r2SCAN+rVV10 run on fluorinated (001) surface of monoclinic HfO2 with a bridging F coverage of 7.6 nm⁻², F atom (bonded to C; one of 3 alike) of intact adsorbed CF4, adsorbate coverage of 0.95 per nm² (remark: one of several forms of this termination; the surface is metastable, as it has a lower form) finished: bond length F-C = 1.31 Å, height above the adsorbate-free surface's top heavy atom = 2.7 Å
r2SCAN+rVV10 run on clean (0001) face of Al2O3 in the alpha phase, F atom (bonded to C, and to Al of the surface) of intact adsorbed CH2F2, adsorbate coverage of 0.73 per nm² finished: bond length F-C = 1.47 Å, bond length F-Al (to the surface) = 1.91 Å, height above the adsorbate-free surface's top heavy atom = 2.1 Å